First-principles data

Compound	Space group	Functional	Calculated minimum vertical band gap [eV]
ZrSiO4	P63mc	HSE06@PBE	6.463